Computed values

Calculations on Tl3InO3 (P21/m) with r2SCAN+rVV10 shifted to the HSE06 gap yield a refractive index at 589 nm for light polarized at 42° to a of 3.07, a refractive index n for 589 nm light polarised at 43° to the c axis of 3.29 and a refractive index for 589 nm light polarised parallel to the b-axis of 3.63. With r2SCAN shifted to the HSE06 gap, we obtain for NaPtO5S (C2/c, monoclinic) an index of refraction along c at a wavelength of 589 nm of 0.48, a refractive index along a* (λ = 589 nm) of 1.70 and a refractive index for 589 nm light polarised parallel to the b-axis of 1.91. Calculations on KCdN3O6 (R3, rhombohedral) with r2SCAN shifted to the HSE06 gap yield a n_o(589 nm) of 1.71 and an index of refraction along c at a wavelength of 589 nm of 1.72. Calculations on GaPdF6 (P-1, triclinic) with r2SCAN shifted to the HSE06 gap yield an index of refraction at 589 nm along a principal axis tilted 57° from b of 1.71, an index of refraction at 589 nm along a principal axis tilted 34° from b of 1.80 and a refractive index n for 589 nm light polarised at 36° to the c axis of 1.83. With r2SCAN shifted to the HSE06 gap+SOC, we obtain for MgCs2I3Br (Immm, orthorhombic) an index of refraction along a at a wavelength of 589 nm of 1.87, a refractive index for 589 nm light polarised parallel to the b-axis of 1.90 and an index of refraction along c at a wavelength of 589 nm of 1.91. Calculations on Sr4F9 (I4/mmm, tetragonal) with r2SCAN shifted to the HSE06 gap yield a n_o(589 nm) of 2.10 and an index of refraction along c at a wavelength of 589 nm of 1.97. With r2SCAN shifted to the HSE06 gap, we obtain for Mg2TaN3 (C2/c) a refractive index at 589 nm for light polarized at 39° to a of 2.35, a refractive index for 589 nm light polarised parallel to the b-axis of 2.42 and a refractive index n for 589 nm light polarised at 11° to the c axis of 2.60. With r2SCAN shifted to the HSE06 gap, we obtain for Ag2DyTbO4 (P-3m1, trigonal) a n_o(589 nm) of 2.17 and an index of refraction along c at a wavelength of 589 nm of 2.07. Calculations on zinc phosphorus triselenide (C2/m, monoclinic) with r2SCAN+rVV10 shifted to the HSE06 gap yield a n(589 nm, E ⊥ ab) of 2.57, a refractive index for 589 nm light polarised parallel to the b-axis of 3.21 and an index of refraction along a at a wavelength of 589 nm of 3.21. With r2SCAN shifted to the HSE06 gap, we obtain for PaLiNa2S4 (P2/m, monoclinic) a refractive index n for 589 nm light polarised at 48° to the c axis of 2.22, a refractive index for 589 nm light polarised parallel to the b-axis of 2.43 and a refractive index at 589 nm for light polarized at 30° to a of 2.51. Calculations on LiCa2C3H (P4/mbm, tetragonal) with r2SCAN shifted to the HSE06 gap yield a n_o(589 nm) of 2.99 and an index of refraction along c at a wavelength of 589 nm of 2.49. With r2SCAN shifted to the HSE06 gap, we obtain for Pu2CaBa3O9 (P-3m1, trigonal) a n_o(589 nm) of 2.07 and an index of refraction along c at a wavelength of 589 nm of 2.10.